| Formula | Case | Theory | Remark | Y 3d BE shift referenced to the same crystallographic site in the pristine host [eV] | Y 3d core-level binding energy shift relative to the average over Y sites in the perfect crystal [eV] | Y 3d BE shift due to initial-state effects, relative to the same lattice site in the pristine bulk [eV] | Final-state term of the Y 3d CLS (referenced to the equivalent site in the defect-free bulk) [eV] |
|---|---|---|---|---|---|---|---|
| cubic yttrium(III) oxide | Bi-on-Y substitution, charge +2, on the Y site with 6 O at 2.28 Å, atom: Y with 6 O at 2.21 to 2.42 Å, 3.6 Å from the defect | r2SCAN ΔSCF | such values missed their lab check, which had only other elements | 0.68 | 0.65 | 0.68 | 0.00 |